{"compound": "orthorhombic InMg2NaSe4", "space_group": "Ama2", "method": "PBEsol", "energy relative to the I-42m ordering [meV per atom]": 22.75}
{"compound": "triclinic As2SbSn4", "space_group": "P1", "method": "HSE06", "remark": "doubtful: it includes the strain energy of another functional's geometry", "energy relative to the I-42m ordering [meV per atom]": 13.63}
{"compound": "monoclinic AgGaS4Zn2", "space_group": "C2", "method": "MACE-MPA-0 (machine-learned potential)", "energy relative to the I-42m ordering [meV per atom]": 11.88}
{"compound": "orthorhombic ordered Mg0.25Cd0.75Te", "space_group": "Pmm2", "method": "HSE06", "energy relative to the I-42m ordering [meV per atom]": -0.138}
{"compound": "orthorhombic CdCu2SiTe4", "space_group": "Aem2", "method": "PBEsol+D3(BJ)", "energy relative to the I-42m ordering [meV per atom]": 21.46}
{"compound": "monoclinic CdCu2GeTe4", "space_group": "C2", "method": "r2SCAN", "energy relative to the I-42m ordering [meV per atom]": 14.14}